When a Bi-on-Cd substitution (BiCd) in cinnabar-type CdTe (on 1 of 12 sublattice sites) is calculated with r²SCAN, the ⟨dNN⟩ (dopant site, 4-fold coordination) is 3.099 angstrom.
When As substituting for O (site 3 of 5) in monoclinic Gd2O3 (C2/m) (1 in 18) is calculated with GGA-PBEsol (remark: doubtful: the cells may differ in a second way, such as a distortion that only some of them made, so their differences needn't come from the stated change), the ⟨dNN⟩ (dopant site, 4-fold coordination) is 2.757 angstrom.
We ran GGA-PBEsol on a Li-on-Pd substitution (LiPd) in PrPd₂Si₂ (I4/mmm, No. 139) (25% Li-doped) (remark: not the ground state) and found that its ⟨dNN⟩ (dopant site, 4-fold coordination) is 2.483 angstrom.
When a Sb-on-Sn substitution (SbSn) (4-fold site) in Sr₂Ag₄GaSn₃ (C222, No. 21) (on 1 of 9 sublattice sites) is calculated with GGA-PBEsol, the ⟨dNN⟩ (dopant site, 4-fold coordination) is 2.750 angstrom and the per-atom volume change ΔV/V0 is 0.372 %.
When As substituting for Ge in HfGeO4 (I41/a) (25% As) is calculated with HSE (remark: doubtful: two programs disagree under PBEsol), the ⟨dNN⟩ (dopant site, 4-fold coordination) is 1.827 angstrom.
We ran r²SCAN on a Ge-on-Bi substitution (GeBi) (site 2 of 2) in ordered Cs₀.₅Rb₀.₅BiS₂ (C2, No. 5) (12.5% Ge-doped) and found that its ⟨dNN⟩ (dopant site, 4-fold coordination) is 2.236 angstrom and its per-atom volume change ΔV/V0 is -2.192 %.
When S substituting for Se (next to 3 Cd and 1 Mg) in MgCd6ZnSe8 (I-4m2) (1 in 16) is calculated with r²SCAN, the ⟨dNN⟩ (dopant site, 4-fold coordination) is 2.533 angstrom and the per-atom volume change ΔV/V0 is -0.808 %.
We ran r²SCAN on P substituting for Zn in ZnTe (F-43m) (1 in 16) (remark: doubtful: the cell's symmetry or starting geometry may have kept it from a lower structure) and found that its ⟨dNN⟩ (dopant site, 4-fold coordination) is 2.812 angstrom.
We ran r²SCAN on a Sn-on-In substitution (SnIn) in InGa₄AlP₆ (C2, No. 5) (on 1 of 4 sublattice sites) (remark: doubtful: the k-mesh, or the interpolation on it, may be too coarse) and found that its ⟨dNN⟩ (dopant site, 4-fold coordination) is 2.507 angstrom.
When a Sn-on-I substitution (SnI) in IOF₃ (P2₁2₁2₁, No. 19) (25% Sn-doped) is calculated with r2SCAN+D3(BJ), the ⟨dNN⟩ (dopant site, 4-fold coordination) is 1.965 angstrom.
We ran r²SCAN on a Sb-on-Cd substitution (SbCd) in ordered Mg₀.₅Cd₀.₂₅Zn₀.₂₅Te (I-42m, No. 121) (on 1 of 4 sublattice sites) (remark: doubtful: the k-mesh, or the interpolation on it, may be too coarse) and found that its ⟨dNN⟩ (dopant site, 4-fold coordination) is 3.053 angstrom.
We ran r²SCAN on a Sn-on-Li substitution (SnLi) in alpha-Li₂O (6.25% Sn-doped) and found that its ⟨dNN⟩ (dopant site, 4-fold coordination) is 2.360 angstrom and its per-atom volume change ΔV/V0 is 18.11 %.
We ran r²SCAN on C substituting for Zn (site 2 of 4) in 8H-ZnS (P63mc) (1 in 24) (remark: doubtful: a label or description may not fit the structure that was computed) and found that its ⟨dNN⟩ (dopant site, 4-fold coordination) is 2.043 angstrom.
We ran r²SCAN on a Pb-on-Ga substitution (PbGa) in CuGaO₂ (Pna2₁, No. 33) (on 1 of 8 sublattice sites) and found that its ⟨dNN⟩ (dopant site, 4-fold coordination) is 2.617 angstrom and its per-atom volume change ΔV/V0 is 4.357 %.
When a Ca-on-vanadium substitution (Ca_V) in zircon-type ScVO₄ (on 1 of 8 sublattice sites) is calculated with HSE, the ⟨dNN⟩ (dopant site, 4-fold coordination) is 2.230 angstrom and the per-atom volume change ΔV/V0 is 2.905 %.
We ran r²SCAN on an I-on-Te substitution (ITe) in BaAg₃Te₃ (R-3, No. 148) (on 1 of 12 sublattice sites) (remark: doubtful: a label or description may not fit the structure that was computed) and found that its ⟨dNN⟩ (dopant site, 4-fold coordination) is 3.301 angstrom.
We ran r²SCAN on S substituting for N in H6AsNO4 (I-42d) (1 in 4) (remark: doubtful: the cell's symmetry or starting geometry may have kept it from a lower structure) and found that its ⟨dNN⟩ (dopant site, 4-fold coordination) is 1.785 angstrom and its per-atom volume change ΔV/V0 is 6.715 %.
When a Hg-on-Ag substitution (HgAg) (site 2 of 2) in LaAg₅F₈ (I-4m2, No. 119) (10% Hg-doped) is calculated with r²SCAN, the ⟨dNN⟩ (dopant site, 4-fold coordination) is 2.541 angstrom and the per-atom volume change ΔV/V0 is -0.662 %.
We ran r²SCAN on a vanadium-on-Si substitution in Sn₆SiO₈ (F-43m, No. 216) (on 1 of 4 sublattice sites) (remark: doubtful: a missing or small moment may come from starting with too little spin, or none) and found that its ⟨dNN⟩ (dopant site, 4-fold coordination) is 1.744 angstrom.
We ran r²SCAN on a Ga-on-Sn substitution (GaSn) in Tl₂Sn₂S₃ (C2/c, No. 15) (on 1 of 8 sublattice sites) (remark: doubtful: a label or description may not fit the structure that was computed) and found that its ⟨dNN⟩ (dopant site, 4-fold coordination) is 2.515 angstrom.
We ran r²SCAN on a Na-on-Si substitution (NaSi) in alpha-quartz SiO₂ (11.1% Na-doped) (remark: doubtful: the cells may differ in a second way, such as a distortion that only some of them made, so their differences needn't come from the stated change) and found that its ⟨dNN⟩ (dopant site, 4-fold coordination) is 2.254 angstrom and its per-atom volume change ΔV/V0 is 7.544 %.
When an O-on-N substitution (ON) in InAl₂NAs₂ (Cm, No. 8) (on 1 of 6 sublattice sites) is calculated with r²SCAN (remark: doubtful: a label or description may not fit the structure that was computed), the ⟨dNN⟩ (dopant site, 4-fold coordination) is 2.260 angstrom.
When a Pb-on-Ag substitution (PbAg) in Cs₂AgNbS₄ (P-1, No. 2) (on 1 of 4 sublattice sites) is calculated with HSE (remark: doubtful: the result may have an error that comes from the set-up or the analysis), the ⟨dNN⟩ (dopant site, 4-fold coordination) is 2.999 angstrom.
We ran r²SCAN on Cd substituting for Ge (site 1 of 2) in GeS2 (Fdd2) (1 in 12) and found that its ⟨dNN⟩ (dopant site, 4-fold coordination) is 2.591 angstrom and its per-atom volume change ΔV/V0 is 3.179 %.